Simulation summary

With DFT-LDA, we obtain for monoclinic calcium aluminum bismuth oxide (Ca₂AlBiO₆) in #14 an effective mass of electrons of 0.69 m₀. Calculations on rhombohedral InGaSTe in #160 with DFT-LDA yield an effective mass of electrons of 0.12 m₀. With mTASK, we obtain for monoclinic In₂AlGaSSe₃ in #6 an effective mass of electrons of 0.32 m₀. With DFT (PBEsol), we obtain for monoclinic Rb₈SeSTe₂ in #10 an effective mass of electrons of 0.31 m₀. With DFT (r2SCAN), we obtain for Rb2AuCuTe2 in C2/m an effective mass of electrons of 0.34 m₀. Calculations on LiLuTe2 in R-3m with DFT (PBEsol) yield an effective mass of electrons of 0.35 m₀. Calculations on Ba2SiTeS3 in Cc with TASK yield an effective mass of electrons of 0.80 m₀. Calculations on orthorhombic Sr₄TaSbN₂O₆ in #38 with DFT (r2SCAN) (remark: doubtful) yield an effective mass of electrons of 0.60 m₀.